First-principles data

MoRu3 (P-6m2) by r2SCAN → rms electron velocity at the Fermi level 5.22 10⁵ m/s, a-axis plasma energy ħω_p 7.35 eV, ωp,b 7.35 eV, plasma frequency ωp along c 6.34 eV